DFT results

DFT-r2SCAN run on BaMg2Ga2N4 (Cm) finished: theoretical bandgap energy = 2.49 eV
r2SCAN + spin-orbit coupling run on Ba7In2Se6F8 (C2/m), electrons finished: S at carrier concentration 1e+18 cm⁻³ and T = 300 K = -433 μV K⁻¹, S at carrier concentration 1e+19 cm⁻³ and T = 300 K = -243 μV K⁻¹, S at carrier concentration 1e+20 cm⁻³ and T = 300 K = -85 μV K⁻¹
DFT-r2SCAN run on YAlTeO6 (P-31c) finished: wavenumber of the highest-lying longitudinal polar phonon = 792 cm^-1
DFT-r2SCAN run on brannerite-type magnesium metavanadate finished: dω/dP of the highest-frequency phonon = -11.4 cm-1/GPa, Grueneisen coefficient of the highest-lying vibrational mode = -0.39, K = 33 GPa
r2SCAN+rVV10 run on BaCuAsS4 (I-4) finished: phonon contribution to the Helmholtz free energy (T = 50 K) = 34 meV/atom, phonon contribution to the Helmholtz free energy (T = 100 K) = 29 meV/atom, phonon contribution to the Helmholtz free energy (T = 200 K) = 8 meV/atom, phonon contribution to the Helmholtz free energy (T = 298 K) = -23 meV/atom, phonon contribution to the Helmholtz free energy (T = 600 K) = -161 meV/atom, phonon contribution to the Helmholtz free energy (T = 1000 K) = -402 meV/atom
r2SCAN + spin-orbit coupling run on La2Ti4O11 (C2/c), holes finished: S at carrier concentration 1e+18 cm⁻³ and T = 600 K = 788 μV K⁻¹, S at carrier concentration 1e+19 cm⁻³ and T = 600 K = 590 μV K⁻¹, S at carrier concentration 1e+20 cm⁻³ and T = 600 K = 392 μV K⁻¹, S at carrier concentration 1e+21 cm⁻³ and T = 600 K = 194 μV K⁻¹
r2SCAN + spin-orbit coupling run on ordered Sb2Te1.5Se1.5 (Cm) (remark: The undoped crystal's own electrons and holes change the coefficient by 10 μV/K or more up to 10¹⁸ per cm³ at 300 K, up to 10¹⁹ at 600 K and up to 10²⁰ at 900 K, and the second set's often at heavier doping and lower temperature too. Those values hang on the gap, and on giving electrons and holes the same relaxation time. r2SCAN usually makes a gap too narrow. HSE06 gives these bands a gap of 0.06 eV) finished: undoped Seebeck coefficient α at room temperature (scattering rate ∝ DOS) = 20 μV K⁻¹, undoped Seebeck coefficient α at 600 K (scattering rate ∝ DOS) = 2 μV K⁻¹, undoped Seebeck coefficient α at 900 K (scattering rate ∝ DOS) = -8 μV K⁻¹
DFT-r2SCAN run on HfTi2Ni3PdAs4 (Pm), at 300 K finished: wavenumber below which modes carry 50% of the heat in a polycrystal with 100 nm grains = 59 cm^-1, wavenumber below which modes carry 90% of the heat in a polycrystal with 100 nm grains = 113 cm^-1
r2SCAN and PBEsol+U run on A-site-ordered spinel CuInCr4S8 finished: optical dielectric constant = 10.8, ε_ionic = 2.26, refraction index = 3.28, birefringence = 0.000, below-bandgap Fresnel reflectance = 0.284, electronic polarizability αe = 46.7 Å³ per formula unit
DFT-r2SCAN run on Cu2SiSe3 (Cmc21) finished: largest linear electro-optic coefficient = 2.91 pm/V, maximum n³r = 98.9 pm/V, max. EO figure of merit n³r/εr (εr parallel to the field) = 7.71 pm/V
HSE06 + spin-orbit coupling run on Mg3Hf2ZrN6 (C2/m), electrons finished: S at carrier concentration 1e+18 cm⁻³ and T = 900 K = -632 μV K⁻¹, S at carrier concentration 1e+19 cm⁻³ and T = 900 K = -434 μV K⁻¹, S at carrier concentration 1e+20 cm⁻³ and T = 900 K = -242 μV K⁻¹, S at carrier concentration 1e+21 cm⁻³ and T = 900 K = -85 μV K⁻¹
DFT-r2SCAN run on AuRhSe2 (R-3m) (remark: without LO-TO splitting) finished: highest-frequency Γ mode without LO–TO splitting = 285 cm^-1
HSE06 + spin-orbit coupling run on ordered Hg0.5Cd0.5S (P3m1), electrons finished: S at carrier concentration 1e+18 cm⁻³ and T = 600 K = -311 μV K⁻¹, S at carrier concentration 1e+19 cm⁻³ and T = 600 K = -138 μV K⁻¹, S at carrier concentration 1e+20 cm⁻³ and T = 600 K = -44 μV K⁻¹
DFT-r2SCAN run on CaZnAsF (P4/nmm), at 300 K finished: median group speed of heat-carrying modes in the direction of poorest heat conduction = 1.9 km s⁻¹, median phonon scattering time for heat-carrying modes in the direction of poorest heat conduction = 26 ps
r2SCAN + spin-orbit coupling run on Ca7H12Cl2 (P-6), electrons finished: S at carrier concentration 1e+18 cm⁻³ and T = 300 K = -721 μV K⁻¹, S at carrier concentration 1e+19 cm⁻³ and T = 300 K = -523 μV K⁻¹, S at carrier concentration 1e+20 cm⁻³ and T = 300 K = -327 μV K⁻¹, S at carrier concentration 1e+21 cm⁻³ and T = 300 K = -147 μV K⁻¹
DFT-r2SCAN run on Zr2V3Ru (P63/mmc) finished: % change in a per 1% change in cell volume = 0.37, axial strain εc (%) at a volume strain of 1% = 0.26